Computed values

compound & symmetry & case & theory & remark & result \\
\hline
ZnAl2GeN4 & Pmn2_1 & V_Al^× center, at the Al-rich extreme & r2SCAN & - & formation energy 9.49 eV \\
Ba2Nd2Cu2Ti2O11 & P4/mmm & (104) surface & r2SCAN & 4f levels left out & VBM depth below vacuum 5.27 eV \\
PdBi & P6_3/mmc & (21-30) surface & r2SCAN & - & work function Φ 4.33 eV \\
Ba3Sn2As4 & P2_1/c & - & r2SCAN+rVV10 & - & calculated electronic band gap 0.98 eV \\